Within HSE06, Ca2BeSi2O7 [P-421m] is found to have a computed minimum direct band gap of 7.16 eV.
Within r2SCAN+rVV10, ordered Sn₀.₅Ge₀.₅S [Cmcm] is found to have a density of 3.92 g cm⁻³, a signed distance to the hull of all other phases (positive above) of 141 meV atom⁻¹ and an energy of cohesion of 3.69 eV/atom.
Within r2SCAN, Ti₃Mo₃Si₂ (titanium molybdenum silicide) [R32] is found to have a V/N of 14.8 A^3/atom.
Within r2SCAN+rVV10, (NO)(AsF₆) [I2₁3] is found to have a V/N of 12.4 A^3/atom.
MgAs2Br2 [R-3m] was studied in rev-vdW-DF2, where its total magnetic moment per atom equals 0.00 Bohr magnetons per atom.
Within r2SCAN+rVV10, the MgSn₆Ge₇Te₁₄ (101̄4) surface [R3] is found to have a surface energy of 0.39 J/m2.
Within r2SCAN, the Li-Al compound Li₅Al₄ [P3̄m1] (spin-orbit: if heavy) is found to have an electrical resistivity of a square nanowire 8 nm wide at 300 K (r2SCAN, with any SOC correction) of 29.7 uOhm cm.
Sr2SiO4 [Pnma] was studied in r2SCAN, where its bulk modulus K equals 82 GPa.
NaLiB2C2 [P-6m2] was studied in r2SCAN, where its bulk modulus K equals 151 GPa.
the Zr-Nb compound ZrNb₅ [P3̄m1] was studied in r2SCAN+rVV10, where its density equals 8.25 g cm⁻³, its signed distance to the hull of all other phases (positive above) equals 59 meV atom⁻¹, its energy of cohesion equals 6.54 eV/atom and its D(E_F) equals 1.43 per eV per atom.
Within r2SCAN+rVV10, Ga2Al7As9 [P63cm] is found to have an enthalpy of formation of -0.57 eV/atom.
In4S3 [Pnnm] (temperature: 300) was studied in Boltzmann equation in r2SCAN+rVV10, where its BTE-calculated mean phonon thermal conductivity κ_ph at 300 K using the r²SCAN functional equals 0.84 W/m-K, its average phonon broadening relative to mode frequency at 300 K from the BTE with the r2SCAN functional equals 4.29 % and its fractional contribution of intermode tunnelling to κ_ph at T = 300 K from the phonon Boltzmann equation in r2SCAN equals 18.32 %.
HgAsP [Pna2₁] was studied in r2SCAN+rVV10, where its V/N equals 24.7 A^3/atom.
As measured, WS2 (P63/mmc) has a bulk modulus of 61 GPa. Within r2SCAN+rVV10, WS2 [P31m] is found to have a bulk modulus K of 53 GPa.
the Mg-Cu-Zn compound Mg₂Cu₃Zn [P6₃/mmc] was studied in r2SCAN, where its fully quasi-harmonic mean linear thermal expansivity at T = 300 K computed with r2SCAN equals 18.0 10⁻⁶/K and its proportion of the positive part of the thermal expansion coefficient α at 300 K cancelled by phonons with Grüneisen parameter γ < 0, from the r2SCAN functional equals 0.00 %.
Experiment gives Ga0.5In0.5P (alloy, F-43m) a band gap of 1.85 eV (direct). InGaP2 [Pmc21] was studied in r2SCAN+rVV10, where its computed bandgap equals 1.44 eV.